triclinic CdHg₂SeO₆ (space group P1̄), Cl_O (site 1 of 6), 1 of 24 replaced | r2SCAN+D3(BJ)-ATM | computed widest gap near the Fermi level 0.731 eV | computed gap between filled and empty levels 0.731 eV